GaSb/In₀.₆₂₅Al₀.₃₇₅As₀.₈₁₂₅Sb₀.₁₈₇₅, (001) orientation, at the in-plane lattice constant of In₀.₅₅Ga₀.₄₅As by HSE06 with spin–orbit coupling => CBO (second layer relative to the first layer) -0.514 eV, VBO (first layer relative to the second layer) 0.756 eV, calculated bandgap of the first layer 0.650 eV, calculated bandgap of the second layer 0.892 eV
V/Ge(001) by r2SCAN with HSE06 band edges => n-type Schottky barrier 0.573 eV, p-type Schottky barrier 0.0800 eV
tetragonal La₂O₂Te(102) on tetragonal PbTiO₃(100) by r2SCAN+rVV10 => work of separation 1.64 J/m², shortest interatomic distance across the interface 1.87 Å, interfacial dipole energy -0.726 eV
tetragonal BaTiO₃(110) on zircon-type NbBO₄(100) by r2SCAN+rVV10 => work of separation 1.87 J/m², shortest interatomic distance across the interface 2.01 Å, interfacial dipole energy -2.15 eV